r²SCAN run on SrW2O7 [P4/mmm, no. 123] finished: theoretical density = 6.54 g/cm3, energy above the convex hull of competing phases = 237 meV atom⁻¹, energy of cohesion = 6.18 eV atom⁻¹
r2SCAN+rVV10 run on SnMoO3 [P-1] finished: theoretical density = 5.80 g/cm3, energy above the convex hull of competing phases = 107 meV atom⁻¹, energy of cohesion = 5.38 eV atom⁻¹, D(EF) = 0.01 per eV per atom
r²SCAN run on Ho3Fe11B4 [P6/mmm, no. 191] finished: theoretical density = 8.44 g/cm3, D(EF) = 0.38 per eV per atom
r²SCAN run on TiMo4Ga2 [Pmm2] finished: theoretical density = 8.94 g/cm3, energy above the convex hull of competing phases = 10 meV atom⁻¹, energy of cohesion = 4.97 eV atom⁻¹, D(EF) = 0.42 per eV per atom
r²SCAN run on BaZn4 [I4/mmm, no. 139], no spin finished: theoretical density = 6.02 g/cm3, energy of cohesion = 1.78 eV atom⁻¹, D(EF) = 0.587 per eV per atom
r²SCAN run on NaBaTaReO6 [F-43m, no. 216] finished: theoretical density = 8.11 g/cm3, energy of cohesion = 6.15 eV atom⁻¹, D(EF) = 0.063 per eV per atom
r²SCAN run on CuRuO3 [P2_1/c, no. 14] finished: theoretical density = 6.66 g/cm3, energy above the convex hull of competing phases = 171 meV atom⁻¹, energy of cohesion = 4.60 eV atom⁻¹
r2SCAN+rVV10 run on In2TeS2 [I4_1md, no. 109] finished: theoretical density = 4.52 g/cm3, energy above the convex hull of competing phases = 35 meV atom⁻¹, energy of cohesion = 3.41 eV atom⁻¹
r²SCAN run on RuSiO4 [P21] finished: theoretical density = 4.73 g/cm3, energy above the convex hull of competing phases = 61 meV atom⁻¹, energy of cohesion = 5.77 eV atom⁻¹, D(EF) = 0.14 per eV per atom
r²SCAN run on YAg3PdO4 [P3, no. 143] finished: theoretical density = 7.87 g/cm3, energy above the convex hull of competing phases = 107 meV atom⁻¹, energy of cohesion = 4.37 eV atom⁻¹, D(EF) = 0.17 per eV per atom
r²SCAN run on YSi2N3 [Cmcm, no. 63] finished: theoretical density = 4.16 g/cm3, energy above the convex hull of competing phases = 228 meV atom⁻¹, energy of cohesion = 5.86 eV atom⁻¹
r²SCAN run on Zn3InAlN4 [Pna2_1, no. 33] finished: theoretical density = 5.95 g/cm3, energy above the convex hull of competing phases = 51 meV atom⁻¹, energy of cohesion = 3.64 eV atom⁻¹
r²SCAN run on MgHfTa2N4 [Pmma, no. 51] finished: theoretical density = 12.17 g/cm3, energy above the convex hull of competing phases = -34 meV atom⁻¹, energy of cohesion = 6.96 eV atom⁻¹, D(EF) = 0.01 per eV per atom
r²SCAN run on LaNiB [Pbca, no. 61] finished: theoretical density = 6.75 g/cm3, energy above the convex hull of competing phases = 12 meV atom⁻¹, energy of cohesion = 5.34 eV atom⁻¹, D(EF) = 0.44 per eV per atom
r²SCAN run on YGeRuO6 [P-31c] finished: theoretical density = 5.58 g/cm3, energy above the convex hull of competing phases = -9 meV atom⁻¹, energy of cohesion = 5.64 eV atom⁻¹
r2SCAN+rVV10 run on DyAl2PBr6 [P-1] finished: theoretical density = 3.93 g/cm3, energy above the convex hull of competing phases = 61 meV atom⁻¹